optB86b-vdW predicts that α-Na2MgPb has a magnetic moment of 0.00 μB per atom.